| Formula | Symmetry | System | Method | Defect's donor level, below the conduction-band bottom [eV] | Defect's acceptor level, above the valence-band top [eV] | Defect's deepest level, from the nearer band edge [eV] | Peak of the defect's emission [eV] | Defect's classical barrier to capture [eV] |
|---|---|---|---|---|---|---|---|---|
| ordered Cd<sub>0.5</sub>Zn<sub>0.5</sub>Te<sub>0.25</sub>Se<sub>0.75</sub> | C2, #5 | Bi at the Te position | r2SCAN+rVV10, against HSE06's band edges | 1.38 | 0.88 | 0.88 | 0.64 | 0.40 |